Calculated properties

monoclinic AgO
functional: r²SCAN
E$_{form}$: -0.16 eV/atom
experiment: formation enthalpy -0.0629 eV/atom (298 K)

Cu$_3$MgV$_4$O$_{14}$ (space group P1, #1)
functional: r2SCAN+U
calculated smallest direct gap: 2.17 eV

wurtz-stannite Ag$_2$CdSiS$_4$, palladium incorporated on the silver sublattice ($\mathrm{Pd_{Ag}}$)
functional: the study of a defect (r2SCAN, against HSE06's band edges)
ΔH$_f$ of the defect at E$_F$ = E$_{VBM}$ + E$_g$/2 in its most favorable growth limit: 1.06 eV

LaAlH$_6$ (space group R$\bar{3}$m, #166)
functional: r²SCAN
shear modulus: 47 GPa
E: 116 GPa